DFT results

r2SCAN+rVV10 gives a vacuum-separated HfO2 (110) slab containing 6 cation planes and constructed from the non-centrosymmetric orthorhombic structure (space group Pca2_1) (polar axis c, bare) (remark: not checked against measurements) a surface energy per unit area (mean of both faces) of 2.06 J/m², an energy measured from that of the bulk P21/c monoclinic structure of 824.7 meV per cation, a bulk energy of the parent phase with respect to monoclinic P21/c bulk of 44.8 meV per cation and a magnitude of the vacuum potential step across the slab of 0.00 eV.

HSE06 on r2SCAN+rVV10 geometries gives a vacuum-separated Hf0.5Zr0.5O2 (010) slab containing 6 cation planes and constructed from the non-centrosymmetric orthorhombic structure (space group Pca2_1) (polar axis c, Hf and Zr in alternate planes, with 2 HF taken up on each face per 27 Å² cell) (remark: not checked against measurements) a surface energy per unit area (mean of both faces, relative to the crystal and free HF at 0 K) of -0.84 J/m², an E_form from bulk monoclinic P21/c and free molecular HF at 0 K of -165.2 meV per cation, a bulk energy of the parent phase with respect to monoclinic P21/c bulk of 66.5 meV per cation and an integral adsorption energy per HF, starting from the uncovered film (negative for exothermic uptake) of -2.211 eV.

one-shot HSE06 on r2SCAN+rVV10 orbitals and geometries gives a free-standing (100) film of 6 cation layers cut from polar orthorhombic (Pca21) ZrO2 (polar axis c, 2×1 cell, bare) (remark: not checked against measurements) a surface energy per unit area (mean of both faces) of 1.37 J/m², an energy measured from that of the bulk P21/c monoclinic structure of 429.8 meV per cation and a bulk energy of the parent phase with respect to monoclinic P21/c bulk of 62.4 meV per cation.